DFT results

formula; symmetry; functional; result
Au4InSnSb2; I4/mmm; r2SCAN; theoretical fundamental gap including spin–orbit effects 0.00 eV
CoFe2Ga2IrTi2; P-4m2, #115; r2SCAN; E_f -0.47 eV atom⁻¹